r²SCAN predicts that an O atom (bonded to 1 In and 2 Ga; 2.76 Å from the defect) at an O vacancy (charge 0; the missing O was bonded to 1 In and 2 Ga; nearest metals Ga at 1.4 Å, In at 1.7 Å, Ga at 2.6 Å, Ga at 3.5 Å and Ga at 3.5 Å) in amorphous In-Ga-O with In:Ga = 1:5 (remark: such values missed their lab check; a learned potential made the glass; includes a lasting rearrangement of the glass) has a C_Q(¹⁷O) of 4.53 MHz and an asymmetry η_Q of the quadrupole coupling tensor of 0.49. LAK on r2SCAN geometries gives an O atom (bonded to 3 In; 3.13 Å from the defect) at an O vacancy (charge 0; the missing O was bonded to 2 In and 2 Ga; nearest metals In at 2.0 Å, Ga at 2.0 Å, Ga at 2.4 Å, In at 2.9 Å and In at 3.4 Å) in amorphous In-Ga-O with In:Ga = 1:1 (remark: such values missed their lab check; a learned potential made the glass) a C_Q(¹⁷O) of 4.08 MHz. HSE06 on r2SCAN geometries gives an O atom (neighbours Ga at 1.85 Å (which has 4 O), Zn at 1.93 Å (4 O), Zn at 2.08 Å (4 O); 2.67 Å from the defect) at interstitial H (charge -1; as H on metal; nearest metals Zn at 1.6 Å, Zn at 1.7 Å, Zn at 2.8 Å, Zn at 3.1 Å and Zn at 3.2 Å) in amorphous Ga-Zn oxide (Ga:Zn = 1:5) (remark: such values missed their lab check; a learned potential made the glass; usually not the lowest form at this charge; includes a lasting rearrangement of the glass) a C_Q(¹⁷O) of 5.49 MHz and an asymmetry η_Q of the quadrupole coupling tensor of 0.75. HSE06 on r2SCAN geometries gives an O atom (of a hydroxyl; neighbours In at 2.24 Å (which has 6 O), In at 2.42 Å (5 O), In at 2.51 Å (5 O); H at 0.971 Å; 0.97 Å from the defect) at an O vacancy holding two H (charge +2; as one H on metal and a hydroxyl; the missing O was bonded to 3 In; nearest metals In at 2.0 Å, In at 2.3 Å, In at 2.7 Å, Zn at 2.8 Å and In at 3.5 Å) in amorphous In-Zn oxide (In:Zn = 5:1) (remark: such values missed their lab check; a learned potential made the glass) a C_Q(¹⁷O) of -6.05 MHz and an asymmetry η_Q of the quadrupole coupling tensor of 0.60.